Computed values

We ran r2SCAN on Ge₂NiRuTi₂ [Pmn2₁] and found that its near-Fermi-level density of states (DOS, window half-width ≈ 0.4 eV) is 0.633 states/eV per atom.
When a selenium-for-cadmium substitution (SeCd) in CdCu₂GeTe₄ [I4̄2m] (1/4 substitution) is calculated with r2SCAN, the substitution energy is 2.04 eV.